Cd5OS4 (I-4m2) was studied in optPBE-vdW, where its directional harmonic mean hole mass ⟨1/m_h*⟩⁻¹ equals 0.266 m₀.

Within PBEsol+DMFT, Fe incorporated on the Mn sublattice in Zr₂TiMnS₆ (R3) (on 1 of 4 sublattice sites) is found to have a max. long-lived d moment (PM state) of 4.035 μ_B and a largest instantaneous d-shell magnetic moment of 4.132 μ_B.

Within DFT-PBEsol, Ta₃Nb₂Ge (Cmmm) is found to have a mean atomic volume of 17.1 Å³/atom.

Within DFT-r2SCAN, Se incorporated on the Zn sublattice in chalcopyrite ZnGeP₂ (I4̄2d) (on 1 of 8 sublattice sites) is found to have a theoretical width of the largest electronic gap close to E_F of 1.042 eV and a theoretical energy of the lowest unoccupied state relative to the highest occupied state of 1.042 eV. Measurements on undoped ZnGeP2 (chalcopyrite, I-42d) find a band gap of 2.2 eV (298 K).